First-principles data

## orthorhombic La4IrGa3 in Pmm2, 193Ir Mössbauer spectroscopy
DFT-r2SCAN results
isomer shift (IS) at the Ir site relative to Ir metal: 1.68 mm/s

## tetragonal Rb2IrBr2Cl4 in I4/mmm, 193Ir Mössbauer spectroscopy
r²SCAN+rVV10 results
isomer shift (IS) at the Ir site relative to Ir metal: -1.15 mm/s

## LaNbIr2Al in I-4m2, 193Ir Mössbauer spectrum
DFT-r2SCAN results
isomer shift (IS) at the Ir site relative to Ir metal: 2.13 mm/s

## monoclinic Nb6Ru5Ir in Cm, 193Ir Mössbauer spectroscopy
DFT-r2SCAN results
isomer shift (IS) at the Ir site relative to Ir metal: 1.40 mm/s

## orthorhombic Ca4IrSn8 in Pmm2, 193Ir Mössbauer spectroscopy
DFT-r2SCAN results
isomer shift (IS) at the Ir site relative to Ir metal: -0.24 mm/s

## tetragonal Ti2Mn2RhIrGe2 in P-4m2, 193Ir Mössbauer spectroscopy
DFT-r2SCAN results
isomer shift (IS) at the Ir site relative to Ir metal: 0.21 mm/s

## cubic TiCo4Ir in F-43m, 193Ir Mössbauer spectroscopy
DFT-r2SCAN results
isomer shift (IS) at the Ir site relative to Ir metal: 0.34 mm/s
QS(Ir): 0.00 mm/s

## cubic W3Ir2N in P4132, 193Ir Mössbauer spectroscopy
DFT-r2SCAN results
isomer shift (IS) at the Ir site relative to Ir metal: 0.80 mm/s